| Formula | Space group | Case | Method | Net magnetic moment [μB/atom] |
|---|---|---|---|---|
| FeMnB2(010) slab | Amm2, orthorhombic | 7.2 Å film | r2SCAN meta-GGA | 1.19 |